Task: estimate the r²SCANh result for Li3SbS4 [Pmn21].
Answer: net moment 0.00 μB/atom

Task: estimate the r²SCAN+rVV10 result for Mo2PN4 [R-3m, #166] (remark: the magnetic order is undecided).
Answer: net moment 0.00 μB/atom

Task: estimate the DFT-r2SCAN result for ZrNbF6 [Fm-3m, #225].
Answer: net moment 0.00 μB/atom

Q: What does DFT-r2SCAN give for FeCr3O8 [Cmmm, #65]?
A: The net moment is 0.33 μB/atom.

Task: estimate the r²SCAN+U result for CuOs3O8 [Cmmm, #65] (remark: the magnetic order is undecided).
Answer: net moment 0.09 μB/atom

Task: estimate the r²SCAN+rVV10 result for Fe5AgSe2 [Amm2, #38] (remark: the magnetic order is undecided).
Answer: net moment 0.00 μB/atom

Task: estimate the r²SCAN+rVV10 result for MgSiTeO5 [P2_12_12_1, #19].
Answer: net moment 0.00 μB/atom

Task: estimate the r²SCAN+rVV10 result for Zn3SnO5 [Pmn2_1, #31].
Answer: net moment 0.00 μB/atom